Simulation summary

orthorhombic Nb₅Ir (#65) by r²SCAN (remark: without LO-TO splitting) → highest Γ-point phonon frequency 245 1/cm
tetragonal TiZr₂Al (#139) by HISS+SOC → density of states within about 0.2 eV of the Fermi energy 0.628 states/eV per atom, ⟨vF⟩ 3.733 10⁵ m/s
SrBiAsO6 (P312), +2.4% biaxial strain in the (0001) plane, other dimensions held by PBEsol → lowest ω_opt(Γ) (< 0 if imaginary) 107.1 1/cm
rhombohedral W₂Co₃Cu (#166) by PBEsol+DMFT → largest long-lived d-shell local moment in the paramagnetic state 0.341 μ_B, largest instantaneous d-electron local moment 1.500 μ_B, effective mass enhancement 1.397
triclinic Cs₂Sb₂STe₂Se (#1) by r²SCAN → ρ 4.184 g cm⁻³, mean nearest-neighbour distance 2.856 Å, a-axis lattice constant 7.057 Å, lattice constant b 7.353 Å, lattice parameter c 7.364 Å, mean distance d_avg of the 5 nearest atoms from the Cs site 3.756 Å
NiAs-type ScTe, +1% (112̄0) biaxial strain by r²SCAN → (112̄0) out-of-plane strain -0.904 %
tetragonal Nb₄CN₂ (#119) by SOGGA → average volume per atom 11.8 A^3/atom
orthorhombic B₃NP₂ (#44), +1.2% [001] uniaxial strain by GW (G₀W₀@HSE06) → calculated smallest direct gap 2.319 eV